Crystal	Symmetry	Functional	Density of states N(E) averaged over approximately EF ± 0.4 eV [states/eV per atom]	GH [GPa]	Isotropic Young's modulus in the Voigt–Reuss–Hill (VRH) scheme [GPa]	Voigt-Reuss-Hill Poisson ratio ν_VRH	Longitudinal acoustic velocity (polycrystalline average) [km/s]	Transverse acoustic velocity vT in polycrystalline form [km/s]
Ta2Ru5As	#55	DFT-PBEsol	0.486	134.5	348.1	0.294	5.817	3.142